| crystal | system | method | remark | interatomic distance between bonded Rh and H atoms [Å] | smallest bonded Rh–Rh distance [Å] | maximum bond distance r_max(Rh–Rh) [Å] | surface–adsorbate Rh–Si bond length [Å] |
|---|---|---|---|---|---|---|---|
| pristine rhodium (111) substrate | surface Rh atom (bonded to H and 9 Rh, and to Si of the adsorbate; 0.2 Å above the adsorbate-free surface's top heavy atom) beside reacted SiH(NMe2)3 (split into C6H18N3Si (on Rh) and H (on Rh)), at a coverage of 1.01/nm² | r2SCAN+rVV10 | other products may be lower | 1.77 | 2.69 | 2.80 | 2.30 |